Calculated properties

[LDA] V-Co compound V10Co in #12: electronic density of states near the Fermi level (within about 0.4 eV) = 1.292 states/eV per atom